Calculated properties

According to TM, CaC₄O₄ (space group I4₁/amd) (remark: doubtful) has a harmonic mean of the directional hole effective masses of 3.132 m_0.
At the rVV10 level, monoclinic benzene (C6H6) (space group P21/c) (+1.5% biaxial strain in the (001) plane) (remark: doubtful) shows a harmonic mean of the directional hole effective masses of 2.540 m_0.
According to optB88-vdW, KAlSiO4 (space group I-4) has a harmonic mean of the directional hole effective masses of 2.286 m_0.
According to PBEsol, moganite (SiO₂) has a harmonic mean of the directional hole effective masses of 2.920 m_0.